S diffusion along the Σ11 (113)[1-10] symmetric tilt grain boundary in fcc Cu
functional: RPBE
remark: the same calculation in r2SCAN missed its lab check
Q ∥ [1-10] (incl. any defect formation): 1.09 eV
Q ∥ [33-2] (incl. any defect formation): 1.29 eV
activation energy in the easiest direction minus the bulk value: -0.19 eV
minimum Q_gb plus segregation energy, relative to lattice diffusion: -0.49 eV